First-principles data

crystal & space group & system & theory & result \\
\hline
caesium (Cs) & Fm-3m & (110)-oriented surface, 16.1 Å film & PBE+D3(BJ) & DOS near EF (about ±0.2 eV) 1.230 states/eV per atom \\
K6Cl5Br & P2/m & (110) surface, 11.8 Å film & GGA-PBE & electron affinity χ 1.95 eV \\
L12 PdAu₃ & - & - & r²SCAN & DOS near EF (about ±0.4 eV) 0.333 states/eV per atom; mixing energy relative to Pd and Au in the Fm-3m structure -91.00 meV per atom \\
PdAuCu2Sn2 & I4mm & (100) surface, 4.0 Å film & GGA-PBE & WF 4.30 eV \\